First-principles data

Q: What does HSE06 give for interstitial Ag (Ag_{i}) in wurtzite gallium mononitride (remark: a lower state may be missing; a charge may not be stable; a further charge may be stable; this method missed its lab check)?
A: The highest stable charge is 1 e.